When trigonal SnNi3O5 [P3] is calculated with r2SCAN+U+rVV10, the ρ_calc is 6.74 g/cm³ and the energy relative to competing phases is 54 meV per atom.
We ran DFT-r2SCAN on TiGeO3 [R-3] and found that its ΔEf is -2.45 eV/atom.
We ran DFT-r2SCAN on CaCuMgVSe4 [Cmc21] and found that its magnetic moment is 0.25 μB per atom.
We ran r2SCAN+rVV10 on KSbTe2 [R-3m] and found that its ρ_calc is 4.93 g/cm³, its energy relative to competing phases is -12 meV per atom and its cohesion energy is 2.79 eV/atom.
When Ba3LaTiV3O12 [R-3m] is calculated with DFT-r2SCAN (remark: the magnetic order is undecided), the largest site-resolved magnetic moment is 1.24 μ_B, the saturation magnetization is 0.19 T, the modulus of the electron spin polarization P(EF) is 100 % and the lowest energy among non-FM spin configurations, referenced to FM is 1 meV per magnetic atom.
When tetragonal CuP3 [P-4m2] (nonmagnetic calculation) is calculated with r2SCAN+rVV10, the ΔEf is 0.00 eV/atom.
We ran DFT-r2SCAN on orthorhombic AlIn2 [Immm] and found that its ΔEf is 0.17 eV/atom.
We ran r2SCAN+U on tetragonal IrRuTiO6 [P4_2nm] and found that its B0 is 265 GPa.
We ran DFT-r2SCAN on Ti6CuGa [I4/mmm] and found that its magnetic moment is 0.00 μB per atom.
When tetragonal Ga2Ge2Te(112) surface [I4_1/amd] is calculated with DFT-r2SCAN, the specific surface energy is 0.71 J m⁻².
We ran DFT-HSE06 on rhombohedral IrCa3O6 [R-3] and found that its computed E_gap is 2.25 eV.
When rhombohedral Mo3S4 [R-3] is calculated with r2SCAN+rVV10, the ρ_calc is 5.20 g/cm³, the cohesion energy is 5.11 eV/atom and the N(EF) is 0.542 per eV per atom. Measurements on it find a density of 5.2 g/cm³ (X-ray density from lattice parameters).
We ran DFT-r2SCAN on monoclinic Al3B [P2/m] and found that its ρ_calc is 2.77 g/cm³, its energy relative to competing phases is 41 meV per atom, its cohesion energy is 4.22 eV/atom and its N(EF) is 0.28 per eV per atom.
When tetragonal TiAgLi4Si2O9 [P4mm] is calculated with DFT-r2SCAN, the magnetic moment is 0.00 μB per atom.
We ran r2SCAN+U+rVV10 on trigonal RuTiNi2Cl12 [P312] (remark: the magnetic order is undecided) and found that its largest site-resolved magnetic moment is 1.66 μ_B, its saturation magnetization is 0.06 T and its lowest energy among non-FM spin configurations, referenced to FM is -13 meV per magnetic atom.
When triclinic Na2Mg(SO3)2·2H2O(011) surface [P-1] is calculated with r2SCAN+rVV10, the specific surface energy is 0.43 J m⁻².
We ran DFT-r2SCAN on triclinic TiSi2O5 [P-1] and found that its volume is 12.5 Å3/atom.
We ran r2SCAN+rVV10 on trigonal V2NbSe6 [P-31m] and found that its ρ_calc is 5.78 g/cm³, its energy relative to competing phases is 30 meV per atom, its cohesion energy is 4.54 eV/atom and its N(EF) is 0.38 per eV per atom.
When monoclinic P2Se3 [P2_1/c] (nonmagnetic calculation) is calculated with r2SCAN+rVV10, the ΔEf is -0.07 eV/atom.
When rhombohedral ZrGa2NiN4 [R-3m] is calculated with DFT-r2SCAN, the computed smallest direct band-gap energy Eg,dir is 1.09 eV.
We ran DFT-r2SCAN on rhombohedral Mn4TaSc [R3m] and found that its ΔEf is -0.04 eV/atom.
When trigonal AlGaZnO4 [P3m1] is calculated with DFT-r2SCAN, the ΔEf is -2.35 eV/atom.
We ran r2SCAN+U on rhombohedral NiCu3O6 [R-3] and found that its volume is 9.6 Å3/atom.
We ran DFT-HSE06 on rhombohedral CdCs4SbAs [R3m] and found that its computed E_gap is 1.19 eV.